First-principles data

Crystal & Functional & Result \\
\hline
WSe2, doped with 10^20 cm⁻³ Nb, grown at 1100 °C with anion share 0.3 & VASP (PBEsol) & log10 of the holes per cm³ 20.00; acceptor level 0.0789 eV; log10 of the solubility per cm³ 21.23; supersaturation -0.766 eV \\
3C-SiC:B ([B] = 10^18.05 cm⁻³, growth temperature 1800 °C, anion share 1) & our DFT code (r2SCAN) & log10 of the holes per cm³ 17.84; acceptor level 0.112 eV; log10 of the compensating charge per cm³ 14.34; supersaturation -0.485 eV \\
4H-SiC:Al ([Al] = 10^18.7 cm⁻³, growth temperature 1600 °C, anion share 1) & HSE06 defect energies in mass action & log10 of the holes per cm³ 17.57; log10 of the compensating charge per cm³ 13.58; supersaturation -0.538 eV \\
Sn-doped GaAs (10^17 cm⁻³) grown at 600 °C with an anion share of 0 & our DFT code (r2SCAN) & log10 of the holes per cm³ 16.87; acceptor level 0.0916 eV; supersaturation -0.298 eV \\